With r²SCAN+rVV10, we obtain for a single Cr atom adsorbed on a free-standing 1H-MoS2 monolayer containing one substitutional Re at one Mo site (at the transition state for crossing the sheet) (remark: the top is a crossing of two electronic states) a d_min(Cr–S) of 2.30 angstrom and an E_def of the sheet of 3.92 eV.